When RbF(100) [Fm-3m]/ZnTe(100) [F-43m] is calculated with r2SCAN+rVV10, the work of separation W_sep is 0.402 J/m2, the d_min (film–substrate) is 2.00 Å and the interfacial dipole energy is -3.02 eV.
When BeSe(110) [F-43m]/HfO2(011) [Pbca] is calculated with r2SCAN+rVV10, the work of separation W_sep is 1.59 J/m2, the d_min (film–substrate) is 1.54 Å and the interfacial dipole energy is 2.04 eV.
When AlGaAs2(100) [P-4m2] [zincblende (110)]/Ba3As14(010) [P21/c], lattice match 2 is calculated with r2SCAN+rVV10, the work of separation W_sep is 0.699 J/m2, the d_min (film–substrate) is 2.53 Å and the interfacial dipole energy is 0.593 eV.
We ran r2SCAN+rVV10 on HfO2(11-1) [P21/c]/TaON(11-1) [P21/c] and found that its work of separation W_sep is 2.98 J/m2, its d_min (film–substrate) is 2.00 Å and its interfacial dipole energy is -0.295 eV.